Simulation summary

La₂O₃ glass, reaction La-O + H2O → La-OH + H-O of one molecule with one La-O bond, at one 2.45 Å bond picked for a low transition state, with the attacked La bonded to 6 O, and the leaving O to 4 La at angles of 91°, 102° and 152° to the bond, before the molecule comes; r2SCAN+rVV10 (remark: a learned potential made the glass); Bader atomic charge Q of the attacked lanthanum centre: 2.10 e; q_Bader(leaving O): -1.38 e